DFT results

| Compound | Space group | Case | Method | Result |
|---|---|---|---|---|
| IrNi₂RuSi₄Zr₂ | C222 | - | DFT-PBE | electronic DOS in a window of about ±0.2 eV centered on the Fermi energy 0.522 states/eV per atom |
| BiCu₄In | P6̄m2 | at the lattice parameters of Co₄InBi | DFT-PBEsol | electronic DOS in a window of about ±0.2 eV centered on the Fermi energy 0.290 states/eV per atom |
| PtAgCu2 | P4/mmm | - | MS2 | electronic DOS in a window of about ±0.2 eV centered on the Fermi energy 0.286 states/eV per atom |
| Ni2PdSn | Fm-3m | - | optB88-vdW | electronic DOS in a window of about ±0.2 eV centered on the Fermi energy 0.633 states/eV per atom; mean carrier speed at the Fermi energy 5.365 10⁵ m/s |